Calculations on a (0 0 1)-oriented surface of O2Rh in #205 (14.4-Å-thick slab) with DFT-r2SCAN yield a mean nearest-neighbour (NN) spacing of 1.950 Å, a height difference between the highest and lowest nuclei in the film of 13.47 Å and a minimum distance between any two atoms of 1.879 Å.
With DFT-r2SCAN, we obtain for the (100) surface of RuIrCu in P4/nmm (10.7 Å film) a mean nearest-neighbour (NN) spacing of 2.543 Å, a height difference between the highest and lowest nuclei in the film of 9.195 Å and a minimum distance between any two atoms of 2.438 Å.
Calculations on a (001) film of Ge2NbSc2Ta (thickness ≈ 15 Å, Ti substituted for the outermost Sc) with DFT-PBEsol yield a mean nearest-neighbour (NN) spacing of 2.759 Å, an out-of-plane distance between the outermost atoms of 11.79 Å and a nearest-neighbour distance from a substitution site to the rest of the slab of 2.750 Å.
Calculations on a (10-11)-oriented surface of GaMg2 in #194 (10.6-Å-thick slab) with DFT-r2SCAN yield a mean nearest-neighbour (NN) spacing of 2.856 Å, a height difference between the highest and lowest nuclei in the film of 9.465 Å and a minimum distance between any two atoms of 2.805 Å.
Calculations on the (100) surface of Ba2Ca2SbBiS in I4mm (10.4 Å film) with DFT-r2SCAN yield a mean nearest-neighbour (NN) spacing of 3.001 Å, a height difference between the highest and lowest nuclei in the film of 9.247 Å and a minimum distance between any two atoms of 2.637 Å.
With r²SCAN+D3(BJ), we obtain for a sheet of Ga2In2S3Se in #8 (2 layers thick) a mean nearest-neighbour (NN) spacing of 2.387 Å, an out-of-plane distance between the outermost atoms of 13.12 Å and an average spacing between neighboring layers of 8.089 Å.
Calculations on the (100) surface of ScPt2Si2 in P4/nmm (9.7 Å film) with DFT-r2SCAN yield a mean nearest-neighbour (NN) spacing of 2.485 Å, a height difference between the highest and lowest nuclei in the film of 8.511 Å and a minimum distance between any two atoms of 2.314 Å.
With DFT-PBEsol, we obtain for a (110) film of InPt2Sc (thickness ≈ 9 Å, Mg substituted for the outermost In) a mean nearest-neighbour (NN) spacing of 2.702 Å, an out-of-plane distance between the outermost atoms of 7.243 Å and a nearest-neighbour distance from a substitution site to the rest of the slab of 2.769 Å.
Calculations on the (110) surface of ScZrRuAg in P4mm (6.7 Å film) with DFT-r2SCAN yield a mean nearest-neighbour (NN) spacing of 2.747 Å, a height difference between the highest and lowest nuclei in the film of 4.684 Å and a minimum distance between any two atoms of 2.601 Å.
With DFT-PBEsol, we obtain for a (1 0 0)-oriented surface of InNp2Rh2 in #127 (3.7-Å-thick slab) a mean nearest-neighbour (NN) spacing of 2.606 Å, a height difference between the highest and lowest nuclei in the film of 2.627 Å and a minimum distance between any two atoms of 2.587 Å.
Calculations on a (0 1 0)-oriented surface of AlGaPSb in #8 (6.1-Å-thick slab) with DFT-HSE06 yield a mean nearest-neighbour (NN) spacing of 2.422 Å, a height difference between the highest and lowest nuclei in the film of 4.822 Å and a minimum distance between any two atoms of 2.303 Å.
With DFT-PBEsol, we obtain for a (010) film of MgOsO4 (about 13 Å thick ({110} on the underlying tetragonal axes), with Se for the outermost O) a mean nearest-neighbour (NN) spacing of 1.952 Å, an out-of-plane distance between the outermost atoms of 13.97 Å and a nearest-neighbour distance from a substitution site to the rest of the slab of 2.419 Å.
With r²SCAN+D3(BJ), we obtain for a sheet of Mo3S2Se8W2 in #8 (1 monolayer) a mean nearest-neighbour (NN) spacing of 2.476 Å, an out-of-plane distance between the outermost atoms of 3.528 Å, a unit-cell edge length a of 3.276 Å and a length of lattice vector b of 28.33 Å.
With DFT-HSE06, we obtain for a (0 1 0)-oriented surface of Mn2O8WZr in #65 (3.5-Å-thick slab) (remark: not the ground state) a mean nearest-neighbour (NN) spacing of 1.900 Å, a height difference between the highest and lowest nuclei in the film of 2.528 Å and a minimum distance between any two atoms of 1.864 Å.
With DFT-PBEsol, we obtain for a (1 1 0)-oriented surface of Fe2MnNi2Pd in #99 (3.7-Å-thick slab) a mean nearest-neighbour (NN) spacing of 2.422 Å, a height difference between the highest and lowest nuclei in the film of 2.083 Å and a minimum distance between any two atoms of 2.349 Å.
With DFT-PBEsol, we obtain for a (101) film of LaRu2Sb2 (ca. 8 Å thick, in the ordered crystal's own setting, outermost Sb sites occupied by As) a mean nearest-neighbour (NN) spacing of 2.508 Å, an out-of-plane distance between the outermost atoms of 6.796 Å and a nearest-neighbour distance from a substitution site to the rest of the slab of 2.420 Å.